{"compound": "CH3NH* → CH3* + NH* on Ru(0001)", "method": "optB88-vdW//rev-vdW-DF2", "remark": "not checked against measurements", "ΔE of reaction with adsorbates at infinite separation [eV]": -0.80}
{"compound": "the reaction CH3C(C)CH2* → CH3C(C)CH* + H* on W(110)", "method": "r2SCAN+rVV10//rev-vdW-DF2", "remark": "not checked against measurements", "ΔE of reaction with adsorbates at infinite separation [eV]": -0.77}
{"compound": "nitrided SiO2 film on the Si(001) substrate", "system": "O atom (bonded to 2 Si at 1.61 to 1.62 Å with an angle of 158°; 3.3 Å from the defect's centre; 0.7 Å into the amorphous SiO2 from the interface) at an N dangling bond (backed by two Si) with O in place of the N (charge 0; 1.9 Å into the amorphous SiO2 from the interface) in a stack", "method": "HSE06 ΔSCF", "remark": "atoms' shifts narrowly missed their lab check; one small model of the interface", "defect-induced shift in the O 1s binding energy of the same atom [eV]": -0.15}
{"compound": "solid C8H12O8Si (SMILES CC(=O)O[Si](OC(C)=O)(OC(C)=O)OC(C)=O)", "system": "molecular crystal, space group P-421c, 2 formula units per primitive cell", "method": "rev-vdW-DF2", "remark": "this method missed its lab check on differences between like compounds; this functional's sublimation energies depend on the pseudopotentials", "electronic energy change on sublimation (no vibrational terms) [kJ/mol]": 130.6, "heat of sublimation at 298 K [kJ/mol]": 125.4, "rigid-molecule static sublimation energy (in-crystal molecular geometry) [kJ/mol]": 137.9, "energy change upon gas-phase geometry optimization of a molecule extracted from the crystal [kJ/mol]": -7.3}
{"compound": "a free-standing (001) film of 6 cation layers cut from tetragonal (P42/nmc) Hf0.5Zr0.5O2", "system": "indexed on a 3.6 × 3.6 × 5.2 Å cell, Hf and Zr in alternate planes, with 2 NH3 taken up on each face per 26 Å² cell", "method": "r2SCAN+rVV10", "remark": "not checked against measurements; it may have no barrier to the lower form; only metastable", "separation of cation layers 1 and 2 (layer 1 outermost, mean of the two faces) [Å]": 2.605, "separation of cation layers 2 and 3 (layer 1 outermost, mean of the two faces) [Å]": 2.609, "separation of cation layers 3 and 4 (layer 1 outermost, mean of the two faces) [Å]": 2.604}
{"compound": "NbOI2 monolayer (NbOI2 structure type)", "system": "structure relaxed starting from a polar configuration", "method": "r2SCAN+rVV10", "remark": "this method missed its lab check", "polar displacement of the metals along the metal-oxygen chain axis [Å]": 0.108}
{"compound": "gas-phase dissociative ionization e⁻ + GeEt3 → GeEt2 + C2H5⁺ + 2 e⁻", "method": "CCSD(T)//ωB97X-D3(BJ)", "remark": "not checked against measurements", "thermodynamic threshold energy at 0 K [eV]": 10.06}
{"compound": "[Co(HSO4)(H2O)5]+ in water", "system": "octahedral, quartet, ligand bound by 1 sulfuryl O, protonated at sulfuryl O; ligand, in any protonation state: sulfate", "method": "B3LYP-D4/C-PCM with no outer waters", "bond length from Co to the ligand's sulfuryl O [Å]": 2.108, "shortest Co–O(aqua) bond length [Å]": 2.105, "maximum Co–O(water) bond length [Å]": 2.186}